Computed values

| formula | symmetry | method | Eg^dir − Eg (DD-r2SCANH) [eV] |
|---|---|---|---|
| rock-salt baria | Fm3̄m, No. 225 | DD-r2SCANH with spin-orbit coupling | 0.00 |